First-principles data

ordered Sn0.5Ge0.5Se in Pm, shear strain of +3.6% between the [001] and [010] directions by PBEsol0 (remark: doubtful: the step to a band edge, which was taken from another method's bands, may not hold here) => computed smallest direct gap 1.136 eV
Ba3NAs in Pm-3m, ε_[111] = +0.5%, uniaxial by r2SCAN => lattice constant a 5.417 Å, density 5.233 g/cm³, mean distance to the nearest neighbour 2.931 Å, shortest distance from As to its first shell of neighbours 3.822 Å, longest distance from As to its first shell of neighbours 3.839 Å, mean transverse strain -0.130 %
GeZrO3 in Pnma by PBEsol => formation energy -2.41 eV per atom
Ta2Pt3SSe9 in P3m1 by optB88-vdW => density of states within about 0.4 eV of the Fermi level 0.374 states/eV per atom
TiSnSe4, ultrathin sheet, ε_biax = +4% in plane by PET-MAD-S 1.6 (machine-learned potential) => energy relative to the unstrained cell 28.87 meV/atom, mean in-plane stress, positive in tension 2.701 N/m
ordered PbZr0.5Ti0.5O3 in P4/mmm, P = 5 GPa, initial space group P4/mmm by HSE06 => computed smallest direct gap 3.353 eV
InBi in P4/nmm, ε_[001] = -2.4%, uniaxial by PBE+D3(BJ) => mean Fermi velocity 6.547 10⁵ m/s, energy relative to the unstrained cell 1.935 meV/atom, uniaxial stress, positive in tension -0.624 GPa
LiMnNiF6 in C2/c by PBE+U => formation energy -2.71 eV per atom